Q: What does r2SCAN give for Rb4Au7Sn2 (R-3m)?
A: The net magnetization is 0.00 μ_B/atom.

Task: estimate the r2SCAN+D4 result for Ti(SCN)₂Cl₂ (No. 2).
Answer: net magnetization 0.00 μ_B/atom

Task: estimate the r2SCAN+rVV10 result for SnNb₂O₆ (No. 15).
Answer: net magnetization 0.00 μ_B/atom

Q: What does r2SCAN give for TlTaF6 (R-3)?
A: The net magnetization is 0.00 μ_B/atom.

Q: What does r2SCAN+rVV10 give for BaPb2F6 (I4/mmm)?
A: The net magnetization is 0.00 μ_B/atom.

Task: estimate the r2SCAN result for Sr2CuAsF2 (P63/mmc).
Answer: net magnetization 0.00 μ_B/atom

Task: estimate the r2SCAN result for TlAsS₃ (No. 14).
Answer: net magnetization 0.00 μ_B/atom

Q: What does r2SCAN give for SrBi₂O(BO₃)₂ (No. 173)?
A: The net magnetization is 0.00 μ_B/atom.

Task: estimate the HSE06 result for KBa2Bi3O9 (P-3m1).
Answer: net magnetization 0.00 μ_B/atom

Task: estimate the r2SCAN+rVV10 result for BaCN₂ (No. 62).
Answer: net magnetization 0.00 μ_B/atom

Q: What does r2SCAN+U give for CdNiO₂ (No. 227)?
A: The net magnetization is 0.00 μ_B/atom.

Task: estimate the r2SCAN result for In₂VO₅ (No. 62) (remark: the magnetic order is undecided).
Answer: net magnetization 0.12 μ_B/atom

Q: What does r2SCAN give for Mg₂RuH₄ (No. 63)?
A: The net magnetization is 0.00 μ_B/atom.

Task: estimate the r2SCAN+rVV10 result for Lu₂Te (No. 166).
Answer: net magnetization 0.11 μ_B/atom

Q: What does r2SCAN give for InTaS₂ (No. 160)?
A: The net magnetization is 0.00 μ_B/atom.

Q: What does r2SCAN give for Lu₂IrHg (No. 225)?
A: The net magnetization is 0.00 μ_B/atom.